A free-standing 2D crystal of TlCuS (#129) (2 layers) was studied in r²SCAN+rVV10, where its CBM depth below vacuum equals 2.60 eV.
A sheet of Ga2TeSe (Pnma) (1 layer) was studied in DFT (LDA), where its CBM depth below vacuum equals 3.99 eV.